YCu2BiO2Se2 (space group Cmm2); SCAN0; theoretical lowest direct band-gap energy E<sub>dir</sub>: 2.844 eV